Simulation summary

palladium(II) sulfate (C2/c), phosphorus-on-oxygen substitution (site 2 of 2), 1 in 32 by DFT-PBEsol → net magnetic moment of the simulation cell (spin only) 1 μ_B, maximum local spin moment 0.324 μ_B
SnSi$_{2}$N$_{4}$ (Pm), chromium-on-silicon substitution (site 3 of 4), 1 in 8 by DFT (LDA) → net magnetic moment of the simulation cell (spin only) 2 μ_B, maximum local spin moment 1.878 μ_B